Task: estimate the B3LYP-D4/C-PCM with no outer waters result for the water-solvated [SnCl₂(H₂O)₂] complex (seesaw, singlet).
Answer: O-H bond length of the most positive H 0.972 Å, zero-point energy 127.7 kJ/mol and coordination number of Sn 4

Task: estimate the B3LYP-D4/C-PCM with no outer waters result for the water-solvated [Co(C₆H₆O₇)(H₂O)₃] complex (octahedral, quartet, ligand bound by 1 alcohol OH and 2 carboxyl O, protonated at carboxyl O and coordinated alcohol O; ligand, in any protonation state: citrate).
Answer: O-H bond length of the most positive H 0.978 Å, zero-point energy 534.1 kJ/mol and coordination number of Co 6

Q: What does B3LYP-D4/C-PCM with no outer waters give for aqueous [Ru(C7H4O3)(H2O)4]⁺ (octahedral, doublet, ligand bound by 1 carboxyl O and 1 phenolic O; ligand, in any protonation state: salicylate)?
A: The O-H bond length of the most positive H is 0.973 Å, the zero-point energy is 525.8 kJ/mol and the coordination number of Ru is 6.

Task: estimate the B3LYP-D4/C-PCM with no outer waters result for aqueous [Ni(C7H6N2)(H2O)5]²⁺ (octahedral, triplet, ligand bound by 1 ring N, protonated at ring N; ligand, in any protonation state: benzimidazole).
Answer: O-H bond length of the most positive H 0.971 Å, zero-point energy 643.3 kJ/mol and coordination number of Ni 6